Computed values

Calculations on AlGa$_2$InO$_6$ (space group R3) (-2.25% uniaxial strain along [1-100]) with LDA yield a lattice constant c of 13.59 Å, a density of 6.387 g/cm³, a mean distance to the nearest neighbour of 1.910 Å, a shortest distance from Ga to its first shell of neighbours of 1.893 Å and a longest distance from Ga to its first shell of neighbours of 2.117 Å.

Calculations on Ni$_2$Co$_2$RuSi$_{10}$ (space group R3m) (+2.4% biaxial strain in the (0001) plane) with PBEsol yield a strain normal to the (0001) plane of -2.077 %.

With PBEsol, we obtain for HgNdMgRb (space group F-43m) (remark: not the ground state; doubtful: the cells may be in different spin or electronic states, so their differences needn't come from the stated change) a density of states within about 0.2 eV of the Fermi level of 5.101 states/eV per atom, a mean Fermi velocity of 0.678 10⁵ m/s, a spin polarisation near the Fermi level of 80.40 % and a largest spin moment on one atom of 3.360 μB.

When Si0.5Ge0.5 (alloy, amorphous) is measured, the optical gap is 1.43 eV (film, hydrogenated a-Si,Ge:H, about 50 at.% Ge, magnetron sputtered, Tauc plot). Calculations on SiGe (space group Imm2) with PBEsol yield a calculated band gap of 0.37 eV.

With r²SCAN, we obtain for Ni$_2$NH (space group P-4m2) (at 16 GPa) (remark: doubtful) a density of states within about 0.2 eV of the Fermi level of 0.157 states/eV per atom.

Calculations on InBP$_2$ (space group P3m1) with r²SCAN+D3(BJ) yield a density of states within about 0.2 eV of the Fermi level of 0.053 states/eV per atom.

With LAK, we obtain for WTiO4 (space group Pmn21) (at 8 GPa) a density of states within about 0.4 eV of the Fermi level of 0.407 states/eV per atom.

With LDA, we obtain for Si$_5$Ge$_3$Sn$_2$ (space group R3m) a bulk modulus of 72 GPa.

With PBEsol, we obtain for Sn$_2$STe (space group Pm) (-1.5% biaxial strain in the (010) plane) a lattice constant a of 4.375 Å, a lattice constant b of 4.271 Å, a lattice constant c of 6.112 Å, a density of 5.803 g/cm³, a mean distance to the nearest neighbour of 2.763 Å and a shortest distance from S to its first shell of neighbours of 2.630 Å.

Calculations on Ti2Pt2SiGe (space group P-4m2) (+1.6% biaxial strain in the (001) plane, other dimensions held) with PBE yield a hole mass (harmonic mean over directions) of 0.682 m_e, an energy relative to the unstrained cell of 8.905 meV/atom and a mean in-plane stress, positive in tension of 5.092 GPa.

With LDA, we obtain for WMoSe4 (space group P-6m2) a volume of 19.4 Å³ per atom.

Calculations on Ni7Pd (space group Fm-3m) with PBE yield a density of 9.316 g/cm³, a mean distance to the nearest neighbour of 2.535 Å, a lattice constant a of 7.171 Å and a mean distance from the Pd site to its 12 nearest neighbours of 2.535 Å.